Computed values

Calculations on orthorhombic ordered ZnS0.5Se0.5(010) surface [Pmc2_1, #26] (slab thickness = 6.8 Å) with DFT-LDA yield an E_vac − E_CBM of 3.9 eV. Calculations on tetragonal Ga3As2Sb(100) surface [I-4m2, #119] (slab thickness = 8.2 Å) with DFT (PBE) yield an E_vac − E_CBM of 3.8 eV. Calculations on a two-dimensional crystal of monoclinic ordered Bi2S1.5Te1.5 [C2/m, #12] (1L) with r2SCAN+D4 yield an E_vac − E_CBM of 4.9 eV. Calculations on the (110) surface of rock-salt PbTe [Fm-3m] (13.7 Å film) with DFT (PBE) yield an E_vac − E_CBM of 3.7 eV. Experimentally, PbTe (Fm-3m) has an electron affinity of 4.7 eV.